| Compound | System | Functional | Remark | Result |
|---|---|---|---|---|
| SiO2(101) (α-cristobalite, 4.9 single silanols/nm²) | reaction O-AlMeCl* + N2O → O-AlCl(OMe)* + N2 (oxidant's insertion; following O-H* + AlMe2Cl → O-AlMeCl* + CH4; the grafted Al is bonded to one O and one OH of the surface), 1.63 nm² cell | HSE06-D3(BJ)//r2SCAN+rVV10 | - | calculated gap between the highest occupied and lowest unoccupied levels of the unreacted thin slab (surface states included) 6.39 eV; E_HOMO (slab, vs. vacuum, before reaction) -7.99 eV; slab LUMO energy relative to vacuum before the reaction step -1.60 eV; calculated band gap Eg of the thin slab with surface states at the transition-state geometry 3.73 eV; calculated thin-slab band gap including surface states after the reaction and removal of any gaseous product 6.73 eV; top of the slab's occupied states referenced to vacuum after the step once any gaseous product has left -8.26 eV |
| F-terminated Ge(110) (one F per surface Ge atom) | etch step (*Ge)(*GeF)GeF2 + H2O(g) → (*Ge)GeF2(OH) + *GeHF (H2O breaking the Ge-Ge chain bond; once the site has reacted with 1 F2), 1.36 nm² cell | HSE06-D3(BJ)//r2SCAN+rVV10 | its k-points omit Γ, so the gap may be too wide | calculated gap between the highest occupied and lowest unoccupied levels of the thin slab before reaction, including surface states 2.37 eV; HOMO level of the slab before the etch step (E_vac = 0) -7.92 eV; lowest unoccupied level of the slab relative to the vacuum level before reaction -5.55 eV; calculated energy gap Eg of the thin slab with its surface states at the transition state 2.27 eV; calculated energy gap Eg of the thin slab with its surface states after reaction, before product desorption 2.39 eV |